Computed values

In2Al5N4As3 in Cm, on the lattice of In2Ga5N4As3 by r²SCAN => mean distance to the nearest neighbour 2.081 Å, mean distance from the Al site to its first shell of neighbours 1.991 Å
AgGaTe2 (silver gallium ditelluride) in #122, +2.4% shear, axes [100] and [001] by HSE06 => mean distance to the nearest neighbour 2.678 Å, shortest distance from Ag to its first shell of neighbours 2.798 Å, longest distance from Ag to its first shell of neighbours 2.802 Å
MnCu8 in I4/mmm, on the lattice of MnPt8 by r²SCAN => mean distance to the nearest neighbour 2.702 Å, mean distance from the Cu site to its 12 nearest neighbours 2.771 Å
Rh-Ni-Ga compound Rh3NiGa2 in #164, +2.25% shear, axes [0001] and [11-20] by r²SCAN => mean distance to the nearest neighbour 2.540 Å, shortest distance from Ni to its first shell of neighbours 2.563 Å, longest distance from Ni to its first shell of neighbours 2.962 Å
Mo2CuGa in Pmmm, on the lattice of V2CuGa by r²SCAN => mean distance to the nearest neighbour 2.509 Å, mean distance from the Mo site to its 12 nearest neighbours 2.643 Å
Mo2Pb3Sb (molybdenum lead antimonide) in #42, lattice fixed to that of Mo2Sn3Sb by r²SCAN => mean distance to the nearest neighbour 2.840 Å, mean distance from the Pb site to its 15 nearest neighbours 3.287 Å
TiTa2V3N6 in P3m1, on the lattice of TiTa2Nb3N6 by r²SCAN => mean distance to the nearest neighbour 2.199 Å, mean distance from the V site to its 6 nearest neighbours 2.179 Å
VNi2 in Immm, on the lattice of MoNi2 by r²SCAN => mean distance to the nearest neighbour 2.533 Å, mean distance from the V site to its 12 nearest neighbours 2.573 Å
W-Ta compound W3Ta in #123, lattice fixed to that of W3Mo by r²SCAN => mean distance to the nearest neighbour 2.744 Å, mean distance from the Ta site to its 8 nearest neighbours 2.744 Å
ordered MnRu2Al1.5In1.5 in #139, lattice fixed to that of Mn2Fe4Al3In3 by r²SCAN (remark: doubtful: two programs disagree under PBEsol) => mean distance to the nearest neighbour 2.673 Å, mean distance from the Ru site to its 12 nearest neighbours 2.731 Å
Ta2Mo3Ni in R-3m, on the lattice of Ta2V3Ni by r²SCAN => mean distance to the nearest neighbour 2.602 Å, mean distance from the Mo site to its 6 nearest neighbours 2.469 Å
ZnPd5Al4 in P4/mmm, on the lattice of MgPd5Al4 by r²SCAN => mean distance to the nearest neighbour 2.649 Å, mean distance from the Zn site to its 14 nearest neighbours 2.860 Å